DFT results

Q: What does r2SCAN+rVV10 with HSE06 band edges give for a substitutional Sr impurity at the As site in monoclinic arsenic triselenide (3-fold Se-coordinated 4e site, d_avg = 2.42 Å, each μ fixed at its elemental-phase value) (remark: not checked against measurements)?
A: The defect formation energy E^f for a mid-gap Fermi level is -3.24 eV and the lowest-formation-energy charge state at midgap is -1 e.

Q: What does hybrid DFT (HSE06) give for Be on Bi's site in Aurivillius-phase SrBi2Ta2O9 [Cmc21] (with the pure elements as reservoirs) (remark: not checked against measurements)?
A: The defect formation energy E^f for a mid-gap Fermi level is -1.38 eV, the lowest-formation-energy charge state at midgap is -1 e, the charge-state +3 formation energy (EF at the VB maximum) is -4.30 eV and the charge-state -1 formation energy (EF at the VB maximum) is 0.50 eV.

Task: estimate the rev-vdW-DF2 with HSE06 band edges result for C at an interstitial site in ferroelectric lithium tantalate (atoms exchanged with reservoirs of the pure elements) (remark: a lower state may be missing; not checked against measurements).
Answer: defect formation energy E^f for a mid-gap Fermi level 0.78 eV

Q: What does hybrid DFT (HSE06) give for Nb on Ga's site in luzonite Ga3AlAs4 [P-43m] (an ordered alloy, with the pure elements as reservoirs) (remark: a hybrid suits this metal reservoir poorly; not checked against measurements)?
A: The defect formation energy E^f for a mid-gap Fermi level is 1.74 eV, the lowest-formation-energy charge state at midgap is 0.00 e, the charge-state +1 formation energy (EF at the VB maximum) is 1.33 eV and the charge-state 0 formation energy (EF at the VB maximum) is 1.74 eV.

Task: estimate the rev-vdW-DF2 with HSE06 band edges result for Fe at an interstitial site in ordered Hf0.5Zr0.5O2 [P21] (atomically ordered alloy, each species in equilibrium with its pure elemental phase) (remark: a lower state may be missing; not checked against measurements).
Answer: defect formation energy E^f for a mid-gap Fermi level 3.21 eV and lowest-formation-energy charge state at midgap 2 e

Task: estimate the hybrid DFT (HSE06) result for interstitial Ag in B-Nb2O5 [C2/c] (with the pure elements as reservoirs) (remark: a lower state may be missing; not checked against measurements).
Answer: defect formation energy E^f for a mid-gap Fermi level 1.10 eV, lowest-formation-energy charge state at midgap 1 e, charge-state +4 formation energy (EF at the VB maximum) -3.91 eV, charge-state +3 formation energy (EF at the VB maximum) -3.28 eV, charge-state +2 formation energy (EF at the VB maximum) -2.17 eV and charge-state +1 formation energy (EF at the VB maximum) -0.94 eV

Q: What does hybrid DFT (HSE06) give for Sr on Bi's site in BiSbTe3 [P2/m] (an ordered alloy, with the pure elements as reservoirs) (remark: an unsure finite-size correction; not checked against measurements)?
A: The defect formation energy E^f for a mid-gap Fermi level is -2.90 eV, the lowest-formation-energy charge state at midgap is -1 e and the charge-state -1 formation energy (EF at the VB maximum) is -2.58 eV.

Q: What does hybrid DFT (HSE06) give for a substitutional Pd impurity at the Sn site in ordered inverse spinel zinc orthostannate [P4122] (atoms exchanged with reservoirs of the pure elements) (remark: a hybrid suits this metal reservoir poorly; not checked against measurements)?
A: The defect formation energy E^f for a mid-gap Fermi level is 3.91 eV, the lowest-formation-energy charge state at midgap is 0.00 e, the charge-state +2 formation energy (EF at the VB maximum) is 3.44 eV, the charge-state +1 formation energy (EF at the VB maximum) is 3.63 eV, the charge-state 0 formation energy (EF at the VB maximum) is 3.91 eV and the charge-state -1 formation energy (EF at the VB maximum) is 6.85 eV.

Task: estimate the r2SCAN with HSE06 band edges result for Nb on B's site in Al7BN8 [Cm] (an ordered alloy, with the pure elements as reservoirs) (remark: not converged with the cell's size; not checked against measurements).
Answer: defect formation energy E^f for a mid-gap Fermi level -0.08 eV and lowest-formation-energy charge state at midgap 2 e

Task: estimate the r2SCAN with HSE06 band edges + a polaron self-interaction correction result for Ag on Ga's site in GaAl7N8 [Cm] (an ordered alloy, with the pure elements as reservoirs) (remark: not converged with the cell's size; not checked against measurements).
Answer: defect formation energy E^f for a mid-gap Fermi level 5.51 eV and lowest-formation-energy charge state at midgap -1 e

Task: estimate the r2SCAN with HSE06 band edges result for Si at an interstitial site in ordered Ga0.875Al0.125As [F-43m] (atomically ordered alloy, each species in equilibrium with its pure elemental phase) (remark: a lower state may be missing; not checked against measurements).
Answer: defect formation energy E^f for a mid-gap Fermi level 4.08 eV and lowest-formation-energy charge state at midgap 2 e

Task: estimate the rev-vdW-DF2 with HSE06 band edges result for a substitutional Pd impurity at the Mg site in ordered Mg0.75Cd0.25Te [P-43m] (atomically ordered alloy, each species in equilibrium with its pure elemental phase) (remark: not checked against measurements).
Answer: defect formation energy E^f for a mid-gap Fermi level 2.92 eV and lowest-formation-energy charge state at midgap 0.00 e

Q: What does rev-vdW-DF2 with HSE06 band edges give for a substitutional Ca impurity at the In site in ordered In0.25Al0.75As [P-43m] (atomically ordered alloy, each species in equilibrium with its pure elemental phase) (remark: not checked against measurements)?
A: The defect formation energy E^f for a mid-gap Fermi level is -0.26 eV and the lowest-formation-energy charge state at midgap is -1 e.

Q: What does r2SCAN with HSE06 band edges give for a substitutional Ta impurity at the Sc site in cubic scandium oxide [Ia-3] (Wyckoff 24d, CN = 6 (O), d_avg = 2.12 Å, optimal growth conditions for incorporation, μ_Ta = μ_Ta(element) + (0 eV), μ_Sc = μ_Sc(element) + (-2.91 eV)) (remark: not checked against measurements)?
A: The defect formation energy E^f for a mid-gap Fermi level is -1.86 eV.

Task: estimate the rev-vdW-DF2 with HSE06 band edges result for a substitutional Pt impurity at the W site in tungsten trioxide (WO3) [P21/c] (atoms exchanged with reservoirs of the pure elements) (remark: not checked against measurements).
Answer: defect formation energy E^f for a mid-gap Fermi level 9.24 eV and lowest-formation-energy charge state at midgap -2 e

Task: estimate the r2SCAN+rVV10 with HSE06 band edges result for Pt on Mg's site in MgZnSe2 [P-4m2] (an ordered alloy, with the pure elements as reservoirs) (remark: not checked against measurements).
Answer: defect formation energy E^f for a mid-gap Fermi level 4.27 eV and lowest-formation-energy charge state at midgap 0.00 e

Task: estimate the hybrid DFT (HSE06) result for a substitutional Re impurity at the Zn site in ordered Mg0.5Zn0.5O [Pmc21] (atomically ordered alloy, each species in equilibrium with its pure elemental phase) (remark: a hybrid suits this metal reservoir poorly; not checked against measurements).
Answer: defect formation energy E^f for a mid-gap Fermi level 2.47 eV, lowest-formation-energy charge state at midgap 3 e, charge-state +4 formation energy (EF at the VB maximum) -3.40 eV, charge-state +3 formation energy (EF at the VB maximum) -3.33 eV, charge-state +2 formation energy (EF at the VB maximum) -1.19 eV and charge-state +1 formation energy (EF at the VB maximum) 2.04 eV

Task: estimate the hybrid DFT (HSE06) result for a substitutional Br impurity at the Se site in rhombohedral bismuth selenide (at the 6c position, 3 × Bi at ⟨d⟩ = 2.85 Å, Δμ = 0 for every species exchanged, relative to its elemental phase) (remark: not checked against measurements).
Answer: defect formation energy E^f for a mid-gap Fermi level -0.59 eV, lowest-formation-energy charge state at midgap 1 e and charge-state +1 formation energy (EF at the VB maximum) -1.01 eV

Task: estimate the rev-vdW-DF2 with HSE06 band edges result for a substitutional Ca impurity at the Y site in YAG (YAG) [Ia-3d] (atoms exchanged with reservoirs of the pure elements) (remark: not checked against measurements).
Answer: defect formation energy E^f for a mid-gap Fermi level 2.25 eV and lowest-formation-energy charge state at midgap -1 e

Task: estimate the rev-vdW-DF2 with HSE06 band edges result for a substitutional Bi impurity at the S site in zinc blende ZnS [F-43m] (atoms exchanged with reservoirs of the pure elements) (remark: not checked against measurements).
Answer: defect formation energy E^f for a mid-gap Fermi level 4.07 eV and lowest-formation-energy charge state at midgap 0.00 e

Task: estimate the hybrid DFT (HSE06) result for a substitutional Fe impurity at the Ti site in rhombohedral barium titanate (atoms exchanged with reservoirs of the pure elements) (remark: a hybrid suits this metal reservoir poorly; not checked against measurements).
Answer: defect formation energy E^f for a mid-gap Fermi level 5.24 eV, lowest-formation-energy charge state at midgap -1 e, charge-state +4 formation energy (EF at the VB maximum) 4.39 eV, charge-state +2 formation energy (EF at the VB maximum) 4.94 eV, charge-state +1 formation energy (EF at the VB maximum) 5.56 eV and charge-state -1 formation energy (EF at the VB maximum) 7.32 eV

Q: What does rev-vdW-DF2 with HSE06 band edges give for W at an interstitial site in ordered In0.25Al0.75P [P-43m] (atomically ordered alloy, each species in equilibrium with its pure elemental phase) (remark: a lower state may be missing; not checked against measurements)?
A: The defect formation energy E^f for a mid-gap Fermi level is 4.39 eV and the lowest-formation-energy charge state at midgap is 1 e.

Q: What does r2SCAN+rVV10 with HSE06 band edges give for Ag on Ga's site in GaAlSb2 [P-4m2] (an ordered alloy, with the pure elements as reservoirs) (remark: not checked against measurements)?
A: The defect formation energy E^f for a mid-gap Fermi level is 1.77 eV and the lowest-formation-energy charge state at midgap is -2 e.

Task: estimate the rev-vdW-DF2 with HSE06 band edges result for a substitutional Fe impurity at the Al site in rhombohedral perovskite lanthanum aluminate (atoms exchanged with reservoirs of the pure elements) (remark: not checked against measurements).
Answer: defect formation energy E^f for a mid-gap Fermi level 5.13 eV and lowest-formation-energy charge state at midgap 0.00 e

Task: estimate the rev-vdW-DF2 with HSE06 band edges result for Cu at an interstitial site in orthorhombic antimony selenide [Pnma] (atoms exchanged with reservoirs of the pure elements) (remark: a lower state may be missing; not checked against measurements).
Answer: defect formation energy E^f for a mid-gap Fermi level 0.18 eV and lowest-formation-energy charge state at midgap 1 e

Task: estimate the rev-vdW-DF2 with HSE06 band edges result for a substitutional C impurity at the Cd site in zinc blende cadmium telluride (atoms exchanged with reservoirs of the pure elements) (remark: not checked against measurements).
Answer: defect formation energy E^f for a mid-gap Fermi level 5.37 eV and lowest-formation-energy charge state at midgap 0.00 e

Q: What does r2SCAN with HSE06 band edges give for Ir on Zn's site in Zn4SeS3 [P-43m] (an ordered alloy, with the pure elements as reservoirs) (remark: not checked against measurements)?
A: The defect formation energy E^f for a mid-gap Fermi level is 3.62 eV and the lowest-formation-energy charge state at midgap is 0.00 e.

Q: What does rev-vdW-DF2 with HSE06 band edges give for a substitutional Te impurity at the As site in ordered AlSb0.75As0.25 [P-43m] (atomically ordered alloy, each species in equilibrium with its pure elemental phase) (remark: not checked against measurements)?
A: The defect formation energy E^f for a mid-gap Fermi level is 0.37 eV and the lowest-formation-energy charge state at midgap is 1 e.

Q: What does hybrid DFT (HSE06) give for interstitial N in cristobalite-like GeSe2 [I-42d] (with the pure elements as reservoirs) (remark: a lower state may be missing; not checked against measurements)?
A: The defect formation energy E^f for a mid-gap Fermi level is 2.55 eV, the lowest-formation-energy charge state at midgap is 0.00 e, the charge-state +1 formation energy (EF at the VB maximum) is 1.64 eV, the charge-state 0 formation energy (EF at the VB maximum) is 2.55 eV and the charge-state -1 formation energy (EF at the VB maximum) is 3.98 eV.

Task: estimate the r2SCAN with HSE06 band edges result for a substitutional Fe impurity at the Zr site in lead zirconate (PbZrO3) [Pbam] (atoms exchanged with reservoirs of the pure elements) (remark: not checked against measurements).
Answer: defect formation energy E^f for a mid-gap Fermi level 6.49 eV and lowest-formation-energy charge state at midgap -1 e

Q: What does r2SCAN with HSE06 band edges give for a substitutional Ir impurity at the Sc site in ordered Sc0.125Al0.875N [Cm] (atomically ordered alloy, each species in equilibrium with its pure elemental phase) (remark: not checked against measurements)?
A: The defect formation energy E^f for a mid-gap Fermi level is 7.54 eV and the lowest-formation-energy charge state at midgap is 1 e.

Task: estimate the rev-vdW-DF2 with HSE06 band edges result for a substitutional K impurity at the Sr site in cubic strontium titanate (atoms exchanged with reservoirs of the pure elements) (remark: the perfect host is probably unstable at 0 K; not checked against measurements).
Answer: defect formation energy E^f for a mid-gap Fermi level 3.48 eV and lowest-formation-energy charge state at midgap -1 e